Computed values

An O atom (bonded to 3 Ga; 3.29 Å from the defect) at an O vacancy holding one H (charge -1; as H on metal; the missing O was bonded to 2 In and 1 Zn; nearest metals Zn at 1.4 Å, Ga at 1.5 Å, In at 2.4 Å, Zn at 2.9 Å and Zn at 3.5 Å) in amorphous phase of InGaZnO4 (3 K/ps quench) was studied in HSE06 on r2SCAN geometries (remark: such values missed their lab check; a learned potential made the glass; metals trap two of the electrons, and in HSE06 such forms are almost never as stable as charge +1), where its NQCC C_Q for ¹⁷O equals 5.21 MHz.